First-principles data

Compound; Space group; Case; Theory; Remark; Result
Ga₂O₃ with an amorphous structure; -; O atom (bonded to 3 Ga at 1.83 to 2.01 Å) (the highest in coupling of 5 such), sample 6, generated by quenching, no defect introduced; r2SCAN meta-GGA; "such values missed their lab check; a learned potential made the glass"; "¹⁷O NMR quadrupolar coupling parameter C_Q 6.32 MHz; asymmetry parameter of the nuclear quadrupole interaction 0.33"
Pca2₁ ZrO₂ with Ca on 6.25% and Nb on 12.5% of the cation sites; -; fully relaxed Zr₂₆Nb₄Ca₂O₆₄ supercell, one special quasi-random structure; r2SCAN+rVV10; -; "average QTAIM atomic charge of Nb 2.87 e; average QTAIM atomic charge of Zr 2.69 e; average QTAIM atomic charge of Ca 1.58 e; average QTAIM atomic charge of O -1.32 e"
GaN; P6₃mc, #186; Li substituting for Ga at an a-type threading edge dislocation (TED), Burgers vector 1/3⟨11-20⟩, line along [0001], glide plane (1-100), core structure: 5/7 ring, one defect per 10.4 Å of line; HSE06 on r2SCAN geometries; the same calculation in r2SCAN missed its lab check in Si; "binding energy to the dislocation (positive = attractive) at a Fermi level 1.6 eV above the VBM 3.07 eV; binding energy to the dislocation (positive = attractive) at a Fermi level 2.8 eV above the VBM 0.98 eV"
HfO2; Pca21; C on O's site next to interstitial H, charge +3, at a 3-fold site of O, C1 symmetry, local vibrational mode: the 2nd highest of 5, a bend or wag of H across its bond to C; r2SCAN meta-GGA; -; "kinetic energy distribution (KED) fraction for the H atom in the defect 0.94; kinetic energy distribution (KED) fraction for the C atom in the defect 0.02; squared amplitude of the normalised mass-weighted eigenvector on one O atom at a distance of 1.44 Å from the defect C 0.02"
transition state in the aqueous oxidation of the Si-As bond of SiH2(OH)-AsH2 (a cluster model of arsenic-doped silicon) by ClO⁻; -; "3 further explicit waters, etchant at 1 mol/L, one-step oxidation; at this point: Si-O forms, As-O forms, Si-As breaks and O-Cl breaks"; B3LYP-D4/C-PCM; -; "length of the Si–As bond to the leaving group 2.387 Å; imaginary-mode frequency νi (magnitude) 99 cm^-1; Si-O distance (forming bond) 2.334 Å; forming bond–leaving group bond angle 81 °"
gaseous ZrCp; -; name: (cyclopentadienyl)zirconium; binary-encounter-Bethe (BEB) theory on Hartree-Fock orbitals with an ωB97M-V threshold; "not checked against measurements; a ground state's spin is unsure"; "Maxwellian electron-impact ionization rate coefficient at Te = 2 eV 6e-15 m³/s; Maxwellian electron-impact ionization rate coefficient at Te = 3 eV 2.1e-14 m³/s; Maxwellian electron-impact ionization rate coefficient at Te = 5 eV 6.6e-14 m³/s; Maxwellian electron-impact ionization rate coefficient at Te = 10 eV 2e-13 m³/s"
shorted FeCAP made of (111)-oriented Pca21 ZrO₂ and Ru(0001) electrodes; -; 6 cation planes thick, hcp Ru strained to fit the film, abrupt single-domain model, polarization counted from cubic fluorite, with 1/2 N added for each outermost cation at its top interface, polarized toward the top interface; r2SCAN+rVV10; the same calculation in HSE06 missed its lab check; "electron injection barrier at the electrode from which the polarization points away 1.69 eV; electron barrier Φe at the interface with positive bound polarization charge 2.04 eV; p-type SBH (polarization away from the interface) 2.71 eV; hole barrier height for polarization directed toward the interface 2.36 eV"
α-cristobalite SiO₂(101) with a single-silanol density of 4.9 nm⁻²; -; "band of the bend of OH bonded to Si (mixed with the motion of the slab's own bonds; the lower in wavenumber of 2 such; one mode per cell) at the reacting site after the step O-HfCl3* + N2H4 → O-HfCl2(NHNH2)* + HCl (earlier: HfCl4 binds at O-H and loses Cl as HCl), cell area 1.6 nm²"; rev-vdW-DF2; "such values missed their lab check in r2SCAN+rVV10; the product may have lower forms; less sure, as it couples to atoms that were held"; harmonic vibrational frequency 848 cm^-1
YAG (Y3Al5O12); Ia-3d; Cr on Y's site; DD-RSH-CAM; -; "r_min(Cr–O), charge state q = -1 2.20 Å; chromium displacement from the lattice site in the -1 charge state 0.01 Å; r_min(Cr–O), charge state q = -2 2.40 Å; chromium displacement from the lattice site in the -2 charge state 0.02 Å; r_min(Cr–O), charge state q = -3 2.35 Å; chromium displacement from the lattice site in the -3 charge state 0.11 Å"
gaseous Ni(CO)3(PMe3); -; name: tricarbonyl(trimethylphosphine)nickel; binary-encounter-Bethe (BEB) theory on G0W0 levels//ωB97X-D3(BJ); not checked against measurements; "maximum total ionisation cross section by electron impact 26.0 Å²; electron energy E_max at peak ionization cross section 87 eV"
hydroxylated anatase-phase TiO₂ (001), terminal OH site density 4.7 per nm²; -; "reaction O-H* + O-TiF3* → (O)2TiF2* + HF (later ligand exchange; following O-H* + TiF4 → O-TiF3* + HF; the grafted Ti is bonded to one O and one OH of the surface), 1.28 nm² surface cell"; RPBE//r2SCAN+rVV10; not checked against measurements; "ΔE to the non-interacting products (reaction energy) 0.31 eV; ΔE_rxn (adsorbed products, before desorption) 0.31 eV; E_des of the gaseous product 0.00 eV"
wurtzite AlN; P63mc; B on Al's site next to Li on Al's site, charge 0, spin 1, about C1 symmetry, nucleus: N with 3 Al at 1.89 to 1.90 Å and 1 Li at 2.27 Å, 3.46 Å from the atom with the most spin; HSE06 hybrid DFT; -; "¹⁴N HFC principal value Aii (lowest in magnitude) -6.25 MHz; intermediate-magnitude principal value of the ¹⁴N hyperfine tensor -6.68 MHz; principal ¹⁴N hyperfine coupling constant of largest magnitude 44.2 MHz; core contribution to A_iso(¹⁴N) -16.8 MHz"